Computed values

Ti3V2As3 in P6_3/mcm, no. 193 was studied in r2SCAN meta-GGA, where its Ti 3d PDOS per atom integrated over occupied states equals 3.1, its normalized first moment of the occupied Ti 3d projected density of states about E_F equals -2.12 eV, its V 3d PDOS per atom integrated over occupied states equals 4.1, its normalized first moment of the occupied V 3d projected density of states about E_F equals -2.16 eV, its As 4s PDOS per atom integrated over occupied states equals 1.5 and its normalized first moment of the occupied As 4s projected density of states about E_F equals -12.62 eV.
Within r2SCAN meta-GGA, Li3CaMnN3 in R-3, no. 148 is found to have a Mn 3d PDOS per atom integrated over occupied states of 5.2, a DOS-weighted average of E − E_VBM over occupied Mn 3d states of -3.22 eV, a N 2p PDOS per atom integrated over occupied states of 4.6 and a DOS-weighted average of E − E_VBM over occupied N 2p states of -2.86 eV.
Within r2SCAN+rVV10, SrAg2Sb2 in P4/nmm is found to have an Ag 4d PDOS per atom integrated over occupied states of 9.8, a normalized first moment of the occupied Ag 4d projected density of states about E_F of -5.11 eV, a Sb 5s PDOS per atom integrated over occupied states of 1.8, a normalized first moment of the occupied Sb 5s projected density of states about E_F of -9.46 eV, a Sb 5p PDOS per atom integrated over occupied states of 4.1 and a normalized first moment of the occupied Sb 5p projected density of states about E_F of -2.92 eV.
Within r2SCAN+U, LiMoSb2O8 in Cmmm, no. 65 is found to have an O 2p PDOS per atom integrated over occupied states of 5.0 and a DOS-weighted average of E − E_VBM over occupied O 2p states of -3.96 eV.
Within r2SCAN meta-GGA, ZrNb2AlB8 in P6/mmm is found to have a Zr 4d PDOS per atom integrated over occupied states of 3.0, a normalized first moment of the occupied Zr 4d projected density of states about E_F of -4.09 eV, a Nb 4d PDOS per atom integrated over occupied states of 4.0, a normalized first moment of the occupied Nb 4d projected density of states about E_F of -4.18 eV, an Al 3p PDOS per atom integrated over occupied states of 1.4 and a normalized first moment of the occupied Al 3p projected density of states about E_F of -8.69 eV.
Within r2SCAN meta-GGA, NaSrPaO4 in Imma, no. 74 is found to have a Pa 6d PDOS per atom integrated over occupied states of 1.6, a DOS-weighted average of E − E_VBM over occupied Pa 6d states of -2.46 eV, a Pa 5f PDOS per atom integrated over occupied states of 1.5, a DOS-weighted average of E − E_VBM over occupied Pa 5f states of -1.25 eV, an O 2p PDOS per atom integrated over occupied states of 4.8 and a DOS-weighted average of E − E_VBM over occupied O 2p states of -1.55 eV.
Within r2SCAN meta-GGA, Ba2Ni4Ga3Si in P-4m2, no. 115 is found to have a Ga 4p PDOS per atom integrated over occupied states of 2.5, a normalized first moment of the occupied Ga 4p projected density of states about E_F of -2.52 eV, a Si 3p PDOS per atom integrated over occupied states of 3.1 and a normalized first moment of the occupied Si 3p projected density of states about E_F of -3.15 eV.
AuNb2Se6 in C2/m, no. 12 was studied in r2SCAN+rVV10, where its Au 5d PDOS per atom integrated over occupied states equals 9.3, its normalized first moment of the occupied Au 5d projected density of states about E_F equals -5.45 eV, its Nb 4d PDOS per atom integrated over occupied states equals 4.0, its Se 4p PDOS per atom integrated over occupied states equals 4.3 and its normalized first moment of the occupied Se 4p projected density of states about E_F equals -3.46 eV.
Within r2SCAN+rVV10, Ba2P7I in P2_1/m, no. 11 is found to have a Ba 5p PDOS per atom integrated over occupied states of 6.0, a DOS-weighted average of E − E_VBM over occupied Ba 5p states of -13.05 eV, a P 3p PDOS per atom integrated over occupied states of 3.6, an I 5p PDOS per atom integrated over occupied states of 5.7 and a DOS-weighted average of E − E_VBM over occupied I 5p states of -2.78 eV.
C14H11Cl3N4O2 in P-1, no. 2 was studied in r2SCAN+rVV10, where its N 2p PDOS per atom integrated over occupied states equals 3.3, its DOS-weighted average of E − E_VBM over occupied N 2p states equals -5.30 eV, its Cl 3p PDOS per atom integrated over occupied states equals 5.0 and its DOS-weighted average of E − E_VBM over occupied Cl 3p states equals -3.64 eV.
CsCrV2O7 in P2/c, no. 13 was studied in r2SCAN+U, where its O 2p PDOS per atom integrated over occupied states equals 4.8 and its DOS-weighted average of E − E_VBM over occupied O 2p states equals -3.26 eV.
Within r2SCAN meta-GGA, RuRh5B4 in C2/m, no. 12 is found to have a Ru 4d PDOS per atom integrated over occupied states of 7.1, a normalized first moment of the occupied Ru 4d projected density of states about E_F of -3.22 eV, a Rh 4d PDOS per atom integrated over occupied states of 8.1, a normalized first moment of the occupied Rh 4d projected density of states about E_F of -3.23 eV, a B 2p PDOS per atom integrated over occupied states of 2.3 and a normalized first moment of the occupied B 2p projected density of states about E_F of -4.54 eV.
Tl2InI3 in Immm, no. 71 was studied in r2SCAN+rVV10, where its Tl 6s PDOS per atom integrated over occupied states equals 2.0, its DOS-weighted average of E − E_VBM over occupied Tl 6s states equals -4.73 eV, its Tl 6p PDOS per atom integrated over occupied states equals 0.9, its In 5s PDOS per atom integrated over occupied states equals 1.9, its DOS-weighted average of E − E_VBM over occupied In 5s states equals -3.02 eV and its In 5p PDOS per atom integrated over occupied states equals 1.0.
KFePdF6 in P312, no. 149 was studied in r2SCAN+U, where its F 2p PDOS per atom integrated over occupied states equals 5.7 and its DOS-weighted average of E − E_VBM over occupied F 2p states equals -3.47 eV.
Within r2SCAN+rVV10, C6H6AgClN4O4 in P-1, no. 2 is found to have an Ag 4d PDOS per atom integrated over occupied states of 9.8, a DOS-weighted average of E − E_VBM over occupied Ag 4d states of -2.10 eV, a C 2p PDOS per atom integrated over occupied states of 2.8, a DOS-weighted average of E − E_VBM over occupied C 2p states of -5.46 eV, an O 2p PDOS per atom integrated over occupied states of 4.7 and a DOS-weighted average of E − E_VBM over occupied O 2p states of -4.33 eV.
C6H12MnO14P2 in P-1 was studied in r2SCAN+U+rVV10, where its P 3p PDOS per atom integrated over occupied states equals 1.1, its DOS-weighted average of E − E_VBM over occupied P 3p states equals -6.59 eV, its O 2p PDOS per atom integrated over occupied states equals 4.8 and its DOS-weighted average of E − E_VBM over occupied O 2p states equals -4.73 eV.